| Compound | Case | Functional | Nearest-neighbour Sc–Ir spacing (minimum) [Å] | net Bader charge of the Sc solute atom [e] | Extra boundary-normal displacement of the grains compared with the clean boundary (positive = expansion) [Å] |
|---|---|---|---|---|---|
| fcc Ir Σ11 (113)[1-10] symmetric tilt GB with Sc at the boundary | Ir-site substitution, solute areal density 1.17 nm⁻² | r2SCAN | 2.75 | 1.63 | 0.02 |